{"compound": "the gas-phase abstraction Ru(PhEt)(chd) + H → Ru(cyclo[CH2CHCHCHCHCH])(PhEt) + H2", "system": "PhEt: ethylbenzene, chd: 1,3-cyclohexadiene", "method": "transition-state theory with Eckart tunneling on ωB97M-V//ωB97X-D3(BJ)", "remark": "not checked against measurements", "log₁₀ reaction probability per collision (100 °C, high-pressure limit)": -4.3, "log₁₀ reaction probability per collision (200 °C, high-pressure limit)": -4.0, "log₁₀ reaction probability per collision (300 °C, high-pressure limit)": -3.7, "log₁₀ reaction probability per collision (400 °C, high-pressure limit)": -3.5}